Calculated properties

the study of adsorption in HSE06 (starting from r2SCAN's structures) run on hexagonal Ga6La2Ca (P6/mmm), (11-21) surface plane finished: O adsorption energy (HSE06) = -1.58 eV
the study of adsorption in HSE06 (starting from r2SCAN's structures) run on orthorhombic Mo5B5Sb (Cmmm), (0 1 0) surface plane finished: O adsorption energy (HSE06) = 1.38 eV
the study of adsorption in HSE06 (starting from r2SCAN's structures) run on orthorhombic Ca3SrGeSi (Pmn2_1), (1 2 0) surface plane (remark: at this coverage) finished: O adsorption energy (HSE06) = -2.12 eV
the study of adsorption in HSE06 (starting from r2SCAN+rVV10's structures) run on monoclinic GaSr3N3 (P2_1/c), (1 0 0) surface plane finished: O adsorption energy (HSE06) = 0.62 eV, S adsorption energy (HSE06) = -1.26 eV, HSE06 adsorption energy of O relative to that of S = 1.88 eV
the study of adsorption in HSE06 (starting from r2SCAN's structures) run on orthorhombic Rh2Te3O9 (Pnma), (1 0 0) surface plane finished: O adsorption energy (HSE06) = 2.65 eV, OH adsorption energy (HSE06) = 0.61 eV, HSE06 adsorption energy difference E_ads(O) − E_ads(OH) = 2.05 eV
the study of adsorption in HSE06 (starting from r2SCAN's structures) run on Ti4Ta3Hg2B12 (P-3m1), (0001) surface finished: O adsorption energy (HSE06) = 2.30 eV
the study of adsorption in HSE06 (starting from r2SCAN's structures) run on orthorhombic SnPb2Y (Cmcm), (0 1 0) surface plane finished: O adsorption energy (HSE06) = 0.41 eV
the study of adsorption in HSE06 (starting from r2SCAN+rVV10's structures) run on trigonal ordered Mg0.8Cd0.2Te (P3m1), (11-20) surface plane finished: O adsorption energy (HSE06) = 1.12 eV, S adsorption energy (HSE06) = 0.46 eV, HSE06 adsorption energy of O relative to that of S = 0.66 eV
the study of adsorption in HSE06 (starting from r2SCAN+rVV10's structures) run on monoclinic Ca2SbN3 (C2/m), (1 0 -1) surface plane finished: O adsorption energy (HSE06) = 0.78 eV, S adsorption energy (HSE06) = -0.96 eV, HSE06 adsorption energy of O relative to that of S = 1.74 eV
the study of adsorption in HSE06 (starting from r2SCAN's structures) run on orthorhombic AlSi4C4N (Cmc2_1), (0 1 0) surface plane finished: O adsorption energy (HSE06) = 0.31 eV, S adsorption energy (HSE06) = -0.93 eV, HSE06 adsorption energy of O relative to that of S = 1.24 eV
the study of adsorption in HSE06 (starting from r2SCAN's structures) run on Lu2Se3 (Fddd), (010) surface finished: O adsorption energy (HSE06) = 1.26 eV, S adsorption energy (HSE06) = 0.00 eV, HSE06 adsorption energy of O relative to that of S = 1.26 eV
the study of adsorption in HSE06 (starting from r2SCAN's structures) run on tetragonal Fe2CuO4 (P4_122), (0 0 1) surface plane finished: O adsorption energy (HSE06) = 2.83 eV, OH adsorption energy (HSE06) = 0.82 eV, HSE06 adsorption energy difference E_ads(O) − E_ads(OH) = 2.01 eV
the study of adsorption in HSE06 (starting from r2SCAN+rVV10's structures) run on stannite-type SnCdCu2Te4, (0 0 1) surface plane finished: O adsorption energy (HSE06) = 1.98 eV, S adsorption energy (HSE06) = 0.99 eV, HSE06 adsorption energy of O relative to that of S = 1.00 eV
the study of adsorption in HSE06 (starting from r2SCAN's structures) run on monoclinic Sr2C3 (C2/m), (0 1 0) surface plane finished: O adsorption energy (HSE06) = -0.21 eV, S adsorption energy (HSE06) = -1.50 eV, HSE06 adsorption energy of O relative to that of S = 1.29 eV
the study of adsorption in HSE06 (starting from r2SCAN's structures) run on hexagonal Au3Ti3C2 (P6_3/mmc), (0001) surface plane (remark: on one of two sides that nearly tie) finished: O adsorption energy (HSE06) = 3.02 eV
the study of adsorption in HSE06 (starting from r2SCAN's structures) run on hexagonal Ta2Ge2C (P6_3/mmc), (0001) surface plane, slab: large finished: O adsorption energy (HSE06) = 0.13 eV
the study of adsorption in HSE06 (starting from r2SCAN's structures) run on Sc2SiSb (Cmcm), (010) surface finished: O adsorption energy (HSE06) = 0.04 eV
the study of adsorption in HSE06 (starting from r2SCAN's structures) run on tetragonal ordered Ge0.25Si0.75 (I-42d), (1 0 0) surface plane finished: O adsorption energy (HSE06) = -1.33 eV, S adsorption energy (HSE06) = -1.37 eV, HSE06 adsorption energy of O relative to that of S = 0.04 eV
the study of adsorption in HSE06 (starting from r2SCAN's structures) run on Ba2Sr4C9 (C2/m), (001) surface finished: O adsorption energy (HSE06) = -0.34 eV
the study of adsorption in HSE06 (starting from r2SCAN's structures) run on orthorhombic InZn2AgS4 (Pmn2_1), (1 1 0) surface plane finished: O adsorption energy (HSE06) = 2.45 eV, S adsorption energy (HSE06) = 1.09 eV, HSE06 adsorption energy of O relative to that of S = 1.36 eV
the study of adsorption in HSE06 (starting from r2SCAN's structures) run on monoclinic Nb3Ta2C4 (C2/m), (3 1 -2) surface plane finished: O adsorption energy (HSE06) = -1.13 eV
the study of adsorption in HSE06 (starting from r2SCAN+rVV10's structures) run on monoclinic AlSr3N3 (P2_1/c), (1 1 -1) surface plane finished: O adsorption energy (HSE06) = -0.04 eV, S adsorption energy (HSE06) = -2.44 eV, HSE06 adsorption energy of O relative to that of S = 2.40 eV
the study of adsorption in HSE06 (starting from r2SCAN's structures) run on orthorhombic Al2Hg2Pd2Ni (Cmmm), (0 1 0) surface plane finished: O adsorption energy (HSE06) = 2.61 eV
the study of adsorption in HSE06 (starting from r2SCAN's structures) run on hexagonal Ta12CsGe3C6Se6 (P-62m), (0001) surface plane finished: O adsorption energy (HSE06) = 2.67 eV